Simulation summary

- gas-phase dissociative electron attachment e⁻ + Hf(NMe2) → Hf + NMe2⁻: PBE0-D3(BJ)//ωB97X-D3(BJ) (remark: not checked against measurements; an atom's spin-orbit lowering may be too small) 0 K thermochemical limit for the reaction 3.48 eV
- gas-phase ion-pair formation e⁻ + Ta(O)Me2 → Ta(O)Me⁺ + CH3⁻ + e⁻: r²SCAN-D4//ωB97X-D3(BJ) (remark: not checked against measurements) 0 K thermochemical limit for the reaction 10.67 eV